Within TPSS, ordered Hf₀.₅Zr₀.₅N [P6̄m2] (+0.8% biaxial strain in the (0001) plane) is found to have a calculated bandgap energy of 0.00 eV.

Within MACE-MPA-0+D3(BJ) (machine-learned potential), ordered Zr₀.₅Ti₀.₅S₂ [P3̄m1] (+1.8% shear strain between [0001] and [1-100]) (remark: without LO-TO splitting) is found to have a highest Γ-point phonon frequency of 344 cm⁻¹.

Ba1 Ca1 Hf2 O6 [Pm] (on the lattice of BaCaTi2O6) was studied in r2SCAN, where its direction-averaged hole mass mh (harmonic mean) equals 0.848 m₀.

Within rVV10, Mo1 Re1 S4 [P6̄m2] is found to have an E_form of -0.66 eV/atom.

A 2D form of S4 Sn1 Zr1 was studied in r2SCAN, where its electron affinity (EA) equals 6.33 eV.

Within PBEsol, As1 Sb1 Sn1 Zn1 [R3m] is found to have an a of 4.258 Å, a cell length c of 21.18 Å, a calculated density of 5.702 g cm⁻³, a nearest-neighbor distance averaged over all atoms of 2.582 Å, a minimum first-shell coordination distance d_min of As of 2.481 Å and a distance from arsenic to the furthest atom in its first coordination sphere of 2.593 Å.

Within PBE, LiNbO3-type TiFeO₃ (+1% biaxial strain in the (0001) plane, other dimensions held) is found to have a magnetic moment per atom of 0.00 μB/atom.

Within PBE, Bi1 O10 Ta1 V2 [Pm] (on the lattice of TaNbV2O10) is found to have an electron band mass of 1.43 m₀.

Within PBEsol, Ag1 Te2 Y1 [P4̄2₁m] (-1% uniaxial strain along [110]) (remark: without LO-TO splitting) is found to have a highest Γ-point phonon frequency of 184 cm⁻¹.

Within MACE-MPA-0 (machine-learned potential), S2 Se1 Te1 Zn4 [Pmm2] (-2% biaxial strain in the (010) plane) is found to have a volume of 22.7 A^3/atom.

Cu2 Si4 Ta1 Y1 [P4mm] (+0.8% biaxial strain in the (110) plane) was studied in PBE, where its D(E) averaged from about 0.2 eV below to about 0.2 eV above EF equals 0.278 states/eV per atom, its elastic strain energy equals 1.582 meV/atom and its average of the two in-plane principal stresses (tension taken as positive) equals 1.978 GPa.

Pb6 S3 Se1 Te2 [C2/m] (-0.8% uniaxial strain along [100]) was studied in PBE, where its volume equals 30.1 A^3/atom.

Co1 Cu2 Ni3 Sn2 [Pm] was studied in PBE (remark: doubtful), where its largest on-site spin moment equals 0.579 Bohr magnetons.

Ba1 O9 Sr2 Ti3 [P4/mmm] (+3% uniaxial strain along [110], other dimensions held) was studied in rigid-ion Morse (force field), where its elastic strain energy equals 10.21 meV/atom and its uniaxial stress (tension positive) equals 8.542 GPa.

Within PBE, hexagonal lithium zinc antimonide is found to have an electron band mass of 0.12 m₀.

Within PBEsol, Ag10 Ba1 La1 [Pmmm] is found to have an E_form of -0.04 eV/atom.